Re5As4 [I4/m]
functional: AM05
electronic density of states near the Fermi level (within about 0.2 eV): 0.673 states/eV per atom

Pd4Au3Ag [C2/m], ε_biax = +3% in the (100) plane
functional: LDA
electronic density of states near the Fermi level (within about 0.2 eV): 0.628 states/eV per atom

Nb2CN [Imm2], +1.5% biaxial strain in the (001) plane, other dimensions held
functional: PBE
electronic density of states near the Fermi level (within about 0.2 eV): 0.550 states/eV per atom
average band velocity magnitude at EF: 3.233 10⁵ m/s
strain energy per atom: 11.13 meV/atom
average in-plane stress (tensile positive): 10.46 GPa

Co3Pt2Cu3 [P4mm], ε_biax = -1% in the (001) plane
functional: PBEsol
electronic density of states near the Fermi level (within about 0.2 eV): 0.891 states/eV per atom
spin polarization around the Fermi energy: -52.58 %
largest single-site spin moment (m_max): 1.695 μ_B
strain energy per atom: 1.739 meV/atom
average in-plane stress (tensile positive): -2.294 GPa

δ′-NbN [P6_3/mmc]
functional: r2SCAN+rVV10
electronic density of states near the Fermi level (within about 0.2 eV): 0.294 states/eV per atom
average band velocity magnitude at EF: 4.219 10⁵ m/s

TiSi [Cmmm], +3% biaxial strain in the (100) plane
functional: r2SCAN
electronic density of states near the Fermi level (within about 0.2 eV): 0.565 states/eV per atom
average in-plane stress (tensile positive): 5.487 GPa

InBSb2 [R3m], at a pressure of 3 GPa
functional: r2SCAN
electronic density of states near the Fermi level (within about 0.2 eV): 0.164 states/eV per atom
average band velocity magnitude at EF: 4.341 10⁵ m/s

LiBe2SiGe [P4/nmm]
functional: PBEsol
remark: doubtful
electronic density of states near the Fermi level (within about 0.2 eV): 0.203 states/eV per atom

La2Cu2Mg [P4/mbm]
functional: PBE
electronic density of states near the Fermi level (within about 0.2 eV): 0.977 states/eV per atom

FeTi2Te3Se [Cm]
functional: LAK
electronic density of states near the Fermi level (within about 0.2 eV): 0.574 states/eV per atom
spin polarization around the Fermi energy: 25.88 %
largest single-site spin moment (m_max): 2.739 μ_B

Ru2IrNi [P3m1]
functional: PBEsol
electronic density of states near the Fermi level (within about 0.2 eV): 1.042 states/eV per atom

RuNiGeSi [Pm], ε_biax = -3% in the (001) plane
functional: PBE
electronic density of states near the Fermi level (within about 0.2 eV): 0.330 states/eV per atom
strain energy per atom: 24.57 meV/atom
average in-plane stress (tensile positive): -9.663 GPa

FeBN2 [P-3m1], at a pressure of 2 GPa
functional: r2SCAN+rVV10
electronic density of states near the Fermi level (within about 0.2 eV): 0.421 states/eV per atom

HfGe [Fm-3m]
functional: LDA
electronic density of states near the Fermi level (within about 0.2 eV): 0.263 states/eV per atom
average band velocity magnitude at EF: 4.846 10⁵ m/s

ordered Mg0.5Zn0.5 [Pm-3m], at a pressure of 5 GPa
functional: PBEsol
electronic density of states near the Fermi level (within about 0.2 eV): 0.300 states/eV per atom
average band velocity magnitude at EF: 12.74 10⁵ m/s

Ca2P [R-3m], biaxially strained by -1.5% in the (0001) plane, cell otherwise fixed
functional: PBE+D3(BJ)
electronic density of states near the Fermi level (within about 0.2 eV): 0.663 states/eV per atom
average band velocity magnitude at EF: 2.835 10⁵ m/s
strain energy per atom: 4.044 meV/atom
average in-plane stress (tensile positive): -1.241 GPa

InBAsSb [R3m]
functional: r2SCAN
remark: doubtful
electronic density of states near the Fermi level (within about 0.2 eV): 0.298 states/eV per atom

CoSe [P6_3/mmc], at a pressure of 3 GPa
functional: PBE+SOC
electronic density of states near the Fermi level (within about 0.2 eV): 0.882 states/eV per atom
average band velocity magnitude at EF: 3.525 10⁵ m/s

ordered Hf0.5Zr0.5C [R-3m], ε_biax = -1% in the (0001) plane
functional: LDA
electronic density of states near the Fermi level (within about 0.2 eV): 0.151 states/eV per atom
average band velocity magnitude at EF: 5.711 10⁵ m/s
strain energy per atom: 4.459 meV/atom
average in-plane stress (tensile positive): -5.577 GPa

Ba2VNbO6 [P4/mmm], -0.75% [001] uniaxial strain
functional: PBEsol
electronic density of states near the Fermi level (within about 0.2 eV): 0.294 states/eV per atom
spin polarization around the Fermi energy: 39.33 %
strain energy per atom: 0.686 meV/atom
stress along the uniaxial loading direction (positive for tension): -1.983 GPa

Ag2CuSn [Pmm2]
functional: r2SCAN
electronic density of states near the Fermi level (within about 0.2 eV): 0.244 states/eV per atom

Mo4IrPt3 [Pmm2], -2.25% biaxial strain in the (001) plane, other dimensions held
functional: PW91
electronic density of states near the Fermi level (within about 0.2 eV): 0.534 states/eV per atom

LaH2 [Fm-3m], on the lattice of LuH2
functional: r2SCAN
electronic density of states near the Fermi level (within about 0.2 eV): 0.217 states/eV per atom
average band velocity magnitude at EF: 7.196 10⁵ m/s

Ti2CdPb [Pmmm], ε_biax = -0.75% in the (001) plane
functional: PBE
electronic density of states near the Fermi level (within about 0.2 eV): 0.859 states/eV per atom
average band velocity magnitude at EF: 2.995 10⁵ m/s
strain energy per atom: 1.226 meV/atom
average in-plane stress (tensile positive): -1.300 GPa

Mn [Im-3m]
functional: PBEsol
remark: not the ground state
electronic density of states near the Fermi level (within about 0.2 eV): 2.018 states/eV per atom
average band velocity magnitude at EF: 2.886 10⁵ m/s
spin polarization around the Fermi energy: 36.78 %
Hill-averaged shear modulus GH: 51.82 GPa
polycrystalline Young's modulus (Hill): 145.7 GPa
second-order elastic constant C11: 266.6 GPa
measured: Mn (I-43m): Young's modulus 200 GPa (293 K); Mn (α, I-43m): shear modulus 79.5 GPa

CdI2-type FeBr2, lattice parameters set to CoBr2 values
functional: rev-vdW-DF2
electronic density of states near the Fermi level (within about 0.2 eV): 0.945 states/eV per atom
average band velocity magnitude at EF: 1.228 10⁵ m/s
spin polarization around the Fermi energy: -100 %
largest single-site spin moment (m_max): 3.450 μ_B
measured: unstrained FeBr2 (hexagonal, P-3m1): ordered moment 4.4 μB (for Fe, neutron diffraction)

Ti3Co3GeSi2 [P-62m]
functional: PBE
electronic density of states near the Fermi level (within about 0.2 eV): 0.773 states/eV per atom

ZrW2N3 [I4/mmm], on the lattice of ZrV2N3
functional: r2SCAN
electronic density of states near the Fermi level (within about 0.2 eV): 0.436 states/eV per atom

HfSTe [P3m1], +1% [11-20] uniaxial strain
functional: LDA
electronic density of states near the Fermi level (within about 0.2 eV): 0.226 states/eV per atom
average band velocity magnitude at EF: 3.848 10⁵ m/s

PtNi3Ge2Si2 [Pm], +2% [001] uniaxial strain
functional: r2SCAN
electronic density of states near the Fermi level (within about 0.2 eV): 0.301 states/eV per atom

Bi2TiAlO6 [Fm-3m]
functional: PBE
remark: doubtful
electronic density of states near the Fermi level (within about 0.2 eV): 0.323 states/eV per atom

westerveldite (FeAs), ε_biax = +1.6% in the (001) plane
functional: LDA
remark: doubtful
electronic density of states near the Fermi level (within about 0.2 eV): 0.351 states/eV per atom